Computed values

* NbP in I41md, (110) surface, 7.0 Å film: DFT (LDA) (remark: doubtful: it includes the strain energy of another functional's geometry) surface energy per unit area 2.7 J m-2
* Cd4Zn2Te5S in P1: DFT (PBEsol) polycrystalline longitudinal elastic wave velocity v$_{l}$ 3.484 km/s, isotropic aggregate V$_{S}$ 1.741 km/s, Debye temperature derived from elastic moduli 186.9 K
* KBiS2 in R-3m, neutral Bi vacancy, 28-atom cell: PBE+D3 total magnetic moment per cell 3.002 μB, highest spin magnetic moment among all atomic sites 0.129 μB
* MgZnSSe(11$\bar{2}$0) surface in No. 160, 10.0 Å thick film: PBE+D3(BJ) ionization potential 5.9 eV